bond-order (force field) predicts that Cd4Te3Se [P-43m] has an energy of mixing from CdTe and CdSe in the F-43m structure of 9.449 meV/atom. hybrid DFT (HSE06) predicts that Cd4TeSe3 [P-43m] (remark: doubtful: it includes the strain energy of another functional's geometry) has an energy of mixing from CdTe and CdSe in the F-43m structure of 11.92 meV/atom.